Calculations on migration of the bromine interstitial in pentatitanium trisilicide (space group P6_3/mcm) (along [001], the fastest diffusion direction, p(HBr) = p(H2) = 1 bar, assuming a dilute solution and no compound formation) with r2SCAN + harmonic transition-state theory (remark: not checked against measurements; one saddle of the network is mostly a move of host atoms, with an assumed prefactor) yield a log10 permeability in atoms/(m·s) at 100 °C of -26.6, a log10 permeability in atoms/(m·s) at 400 °C of -7.7 and a log10 permeability in atoms/(m·s) at 800 °C of 1.2.